scandium molybdenum carbide Sc2MoC3 (Pbam) by r2SCAN meta-GGA => plasma frequency 2.66 eV, rms Fermi velocity 3.04 ×10⁵ m/s, resistivity times mean free path 22.9 ×10⁻¹⁶ Ω m², lowest plasma frequency 1.70 eV, highest plasma frequency 3.30 eV, resistivity times mean free path along best axis 15.4 ×10⁻¹⁶ Ω m²
Pd-Pt-In compound PdPt2In2 (C2/c) by r2SCAN meta-GGA => plasma frequency 4.91 eV, rms Fermi velocity 6.96 ×10⁵ m/s, resistivity times mean free path 14.9 ×10⁻¹⁶ Ω m², lowest plasma frequency 4.06 eV, highest plasma frequency 5.73 eV, resistivity times mean free path along best axis 11.5 ×10⁻¹⁶ Ω m²
hafnium rhodium gallium boride Hf2Rh5GaB2 (P4/mbm) by r2SCAN meta-GGA => plasma frequency 3.96 eV, rms Fermi velocity 4.47 ×10⁵ m/s, resistivity times mean free path 15.8 ×10⁻¹⁶ Ω m², lowest plasma frequency 1.99 eV, highest plasma frequency 6.26 eV, resistivity times mean free path along best axis 6.87 ×10⁻¹⁶ Ω m²
WCr2B4 (Immm) by r2SCAN meta-GGA => plasma frequency 2.68 eV, rms Fermi velocity 2.90 ×10⁵ m/s, resistivity times mean free path 21.2 ×10⁻¹⁶ Ω m², lowest plasma frequency 2.64 eV, highest plasma frequency 2.74 eV, resistivity times mean free path along best axis 20.8 ×10⁻¹⁶ Ω m²
calcium cerium plutonium nitride Ca2Ce3PuN6 (C2/m) by r2SCAN meta-GGA => plasma frequency 0.91 eV, rms Fermi velocity 0.79 ×10⁵ m/s, resistivity times mean free path 54.1 ×10⁻¹⁶ Ω m², lowest plasma frequency 0.82 eV, highest plasma frequency 1.01 eV, resistivity times mean free path along best axis 38.4 ×10⁻¹⁶ Ω m²
gallium titanium vanadium selenide GaTi3VSe8 (R3m) by r2SCAN meta-GGA => plasma frequency 0.67 eV, rms Fermi velocity 1.41 ×10⁵ m/s, resistivity times mean free path 168 ×10⁻¹⁶ Ω m², lowest plasma frequency 0.58 eV, highest plasma frequency 0.71 eV, resistivity times mean free path along best axis 155 ×10⁻¹⁶ Ω m²
Cu7Ag (C2/m) by r2SCAN meta-GGA => plasma frequency 8.54 eV, rms Fermi velocity 10.9 ×10⁵ m/s, resistivity times mean free path 7.56 ×10⁻¹⁶ Ω m², lowest plasma frequency 8.43 eV, highest plasma frequency 8.65 eV, resistivity times mean free path along best axis 7.44 ×10⁻¹⁶ Ω m²
magnesium manganese titanium sulfide Mg2MnTi2S6 (C2/m) by r2SCAN meta-GGA => plasma frequency 1.38 eV, rms Fermi velocity 2.27 ×10⁵ m/s, resistivity times mean free path 61.0 ×10⁻¹⁶ Ω m², lowest plasma frequency 0.21 eV, highest plasma frequency 1.75 eV, resistivity times mean free path along best axis 41.0 ×10⁻¹⁶ Ω m²
zirconium niobium gallium carbide Zr4Nb2Ga3C3 (C2/c) by r2SCAN meta-GGA => plasma frequency 2.44 eV, rms Fermi velocity 3.25 ×10⁵ m/s, resistivity times mean free path 30.3 ×10⁻¹⁶ Ω m², lowest plasma frequency 1.80 eV, highest plasma frequency 2.75 eV, resistivity times mean free path along best axis 25.9 ×10⁻¹⁶ Ω m²
neodymium chromium boride NdCr2B6 (Immm) by r2SCAN meta-GGA => plasma frequency 2.92 eV, rms Fermi velocity 3.06 ×10⁵ m/s, resistivity times mean free path 19.3 ×10⁻¹⁶ Ω m², lowest plasma frequency 2.55 eV, highest plasma frequency 3.34 eV, resistivity times mean free path along best axis 15.1 ×10⁻¹⁶ Ω m²
Ti4AuC2Sb (P-6m2) by r2SCAN meta-GGA => plasma frequency 3.39 eV, rms Fermi velocity 3.39 ×10⁵ m/s, resistivity times mean free path 15.5 ×10⁻¹⁶ Ω m², lowest plasma frequency 3.17 eV, highest plasma frequency 3.50 eV, resistivity times mean free path along best axis 15.2 ×10⁻¹⁶ Ω m²
Ti10BSb6 (P-31m) by r2SCAN meta-GGA => plasma frequency 2.18 eV, rms Fermi velocity 2.20 ×10⁵ m/s, resistivity times mean free path 24.9 ×10⁻¹⁶ Ω m², lowest plasma frequency 1.63 eV, highest plasma frequency 2.99 eV, resistivity times mean free path along best axis 14.3 ×10⁻¹⁶ Ω m²
Ti4Ir2N (Fd-3m) by r2SCAN meta-GGA => plasma frequency 1.87 eV, rms Fermi velocity 1.39 ×10⁵ m/s, resistivity times mean free path 23.8 ×10⁻¹⁶ Ω m², spin polarisation of current -1 %
pyrite-type NiP2 by r2SCAN meta-GGA => plasma frequency 0.78 eV, rms Fermi velocity 2.38 ×10⁵ m/s, resistivity times mean free path 216 ×10⁻¹⁶ Ω m²
Ca-Ni-Al compound CaNi2Al2 (P4/nmm) by r2SCAN meta-GGA => plasma frequency 4.91 eV, rms Fermi velocity 5.30 ×10⁵ m/s, resistivity times mean free path 11.4 ×10⁻¹⁶ Ω m², lowest plasma frequency 3.88 eV, highest plasma frequency 5.35 eV, resistivity times mean free path along best axis 9.32 ×10⁻¹⁶ Ω m²
W-Ir-Al compound WIr2Al8 (Immm) by r2SCAN meta-GGA => plasma frequency 2.83 eV, rms Fermi velocity 5.56 ×10⁵ m/s, resistivity times mean free path 37.1 ×10⁻¹⁶ Ω m², lowest plasma frequency 1.29 eV, highest plasma frequency 4.38 eV, resistivity times mean free path along best axis 16.5 ×10⁻¹⁶ Ω m²
Ni-Cu-Au compound Ni2Cu6Au (R-3m) by r2SCAN meta-GGA => plasma frequency 5.54 eV, rms Fermi velocity 5.84 ×10⁵ m/s, resistivity times mean free path 9.83 ×10⁻¹⁶ Ω m², lowest plasma frequency 4.98 eV, highest plasma frequency 6.52 eV, resistivity times mean free path along best axis 7.00 ×10⁻¹⁶ Ω m²
strontium aluminum tin sulfide Sr2AlSnS5 (Cmc21) by r2SCAN meta-GGA => plasma frequency 1.71 eV, rms Fermi velocity 2.94 ×10⁵ m/s, resistivity times mean free path 53.0 ×10⁻¹⁶ Ω m², lowest plasma frequency 1.35 eV, highest plasma frequency 2.13 eV, resistivity times mean free path along best axis 34.6 ×10⁻¹⁶ Ω m²
La-Y-Ni compound La2YNi (Pnma) by r2SCAN meta-GGA => plasma frequency 1.92 eV, rms Fermi velocity 1.90 ×10⁵ m/s, resistivity times mean free path 27.4 ×10⁻¹⁶ Ω m², lowest plasma frequency 1.85 eV, highest plasma frequency 2.02 eV, resistivity times mean free path along best axis 24.1 ×10⁻¹⁶ Ω m²
scandium aluminum silicide Sc3AlSi2 (Immm) by r2SCAN meta-GGA => plasma frequency 3.30 eV, rms Fermi velocity 3.77 ×10⁵ m/s, resistivity times mean free path 17.6 ×10⁻¹⁶ Ω m², lowest plasma frequency 2.15 eV, highest plasma frequency 4.33 eV, resistivity times mean free path along best axis 10.1 ×10⁻¹⁶ Ω m²
Cs(O2)4 (C2/m) by r2SCAN meta-GGA => plasma frequency 0.73 eV, rms Fermi velocity 0.90 ×10⁵ m/s, resistivity times mean free path 87.2 ×10⁻¹⁶ Ω m², lowest plasma frequency 0.18 eV, highest plasma frequency 1.24 eV, resistivity times mean free path along best axis 30.9 ×10⁻¹⁶ Ω m²
MgPtAgZn (F-43m) by r2SCAN meta-GGA => plasma frequency 8.13 eV, rms Fermi velocity 11.6 ×10⁵ m/s, resistivity times mean free path 8.76 ×10⁻¹⁶ Ω m²
Y-Ag compound Y3Ag2 (I4/mmm) by r2SCAN meta-GGA => plasma frequency 3.13 eV, rms Fermi velocity 4.02 ×10⁵ m/s, resistivity times mean free path 21.6 ×10⁻¹⁶ Ω m², lowest plasma frequency 0.99 eV, highest plasma frequency 3.77 eV, resistivity times mean free path along best axis 15.1 ×10⁻¹⁶ Ω m²
strontium lanthanum selenide Sr4LaSe5 (I4/mmm) by r2SCAN+rVV10 => plasma frequency 2.23 eV, rms Fermi velocity 5.58 ×10⁵ m/s, resistivity times mean free path 57.0 ×10⁻¹⁶ Ω m², lowest plasma frequency 0.73 eV, highest plasma frequency 2.69 eV, resistivity times mean free path along best axis 39.9 ×10⁻¹⁶ Ω m²
Pd-In compound PdIn2 (Fddd) by r2SCAN meta-GGA => plasma frequency 5.22 eV, rms Fermi velocity 8.52 ×10⁵ m/s, resistivity times mean free path 16.4 ×10⁻¹⁶ Ω m², lowest plasma frequency 4.79 eV, highest plasma frequency 5.49 eV, resistivity times mean free path along best axis 14.3 ×10⁻¹⁶ Ω m²
GeAs3 (R-3m) by r2SCAN+rVV10 => plasma frequency 4.58 eV, rms Fermi velocity 8.70 ×10⁵ m/s, resistivity times mean free path 21.2 ×10⁻¹⁶ Ω m², lowest plasma frequency 4.43 eV, highest plasma frequency 4.87 eV, resistivity times mean free path along best axis 18.2 ×10⁻¹⁶ Ω m²
europium copper silicide EuCu2Si2 (I4/mmm) by r2SCAN meta-GGA => plasma frequency 4.16 eV, rms Fermi velocity 4.32 ×10⁵ m/s, resistivity times mean free path 13.3 ×10⁻¹⁶ Ω m², lowest plasma frequency 3.84 eV, highest plasma frequency 4.74 eV, resistivity times mean free path along best axis 9.46 ×10⁻¹⁶ Ω m²
Mg-Nb-Ni compound MgNbNi4 (F-43m) by r2SCAN meta-GGA => plasma frequency 3.22 eV, rms Fermi velocity 2.49 ×10⁵ m/s, resistivity times mean free path 12.4 ×10⁻¹⁶ Ω m², spin polarisation of current 26 %
SrMg2In3 (P63/mmc) by r2SCAN meta-GGA => plasma frequency 4.21 eV, rms Fermi velocity 6.21 ×10⁵ m/s, resistivity times mean free path 19.0 ×10⁻¹⁶ Ω m², lowest plasma frequency 3.00 eV, highest plasma frequency 4.70 eV, resistivity times mean free path along best axis 15.6 ×10⁻¹⁶ Ω m²
yttrium rhodium germanide YRh3Ge2 (P6/mmm) by r2SCAN meta-GGA => plasma frequency 5.00 eV, rms Fermi velocity 8.15 ×10⁵ m/s, resistivity times mean free path 17.3 ×10⁻¹⁶ Ω m², lowest plasma frequency 2.68 eV, highest plasma frequency 7.79 eV, resistivity times mean free path along best axis 7.73 ×10⁻¹⁶ Ω m²
Ca-Ir-Zn compound Ca6IrZn2 (P21/c) by r2SCAN meta-GGA => plasma frequency 2.20 eV, rms Fermi velocity 3.03 ×10⁵ m/s, resistivity times mean free path 33.3 ×10⁻¹⁶ Ω m², lowest plasma frequency 1.92 eV, highest plasma frequency 2.37 eV, resistivity times mean free path along best axis 29.0 ×10⁻¹⁶ Ω m²
Y5Ni2Pt (I4/mcm) by r2SCAN meta-GGA => plasma frequency 1.77 eV, rms Fermi velocity 1.67 ×10⁵ m/s, resistivity times mean free path 29.3 ×10⁻¹⁶ Ω m², lowest plasma frequency 1.65 eV, highest plasma frequency 2.01 eV, resistivity times mean free path along best axis 23.9 ×10⁻¹⁶ Ω m²